Computed values

According to LDA, a sheet of CrAlSe3 (P21/m) (1 layer) has a maximum spin magnetic moment on a single atom of 3.157 μB. According to PBEsol+U, FeHg6Se18Zn11 (P31m, #157) (remark: doubtful: the moment doesn't fit the electron count, so bands are partly filled on this k-mesh) has a maximum spin magnetic moment on a single atom of 3.622 μB.